Calculated properties

Be₃HgTe₄ in #215 / PBEsol / calculated band gap: 0.97 eV
MnSn₂TaO₈ in #35 / r2SCAN / largest spin moment on one atom: 3.501 μB / energy relative to the Cmmm order: 8.695 meV/atom
CoBiO in #166 / GAM / magnetic moment: 0.95 μB per atom
CuAl2-type FeGe₂, -0.75% uniaxial strain along [001] / PBEsol / volume: 13.7 Å³ per atom
body-centered cubic V, +1% biaxial strain in the (111) plane / r2SCAN / density of states within about 0.2 eV of the Fermi level: 1.680 states/eV per atom / mean Fermi velocity: 4.116 10⁵ m/s / energy relative to the unstrained cell: 0.335 meV/atom / mean in-plane stress, positive in tension: 0.227 GPa
Co₂SiGe in #4 / r2SCAN / density: 8.064 g/cm³ / mean distance to the nearest neighbour: 2.319 Å / lattice constant a: 4.477 Å / lattice constant b: 4.478 Å / lattice constant c: 4.490 Å / β of the conventional cell: 90.57 °
BaSrPt in #129 / SOGGA / volume: 32.5 Å³ per atom
Y2NiAl4Si2 in I4/mmm / MACE-MPA-0 (machine-learned potential) / elastic constant C44: 58.45 GPa / Poisson's ratio (Hill average): 0.234 / longitudinal speed of sound in a polycrystal: 6.524 km/s / transverse speed of sound in a polycrystal: 3.844 km/s / elastic Debye temperature: 482.6 K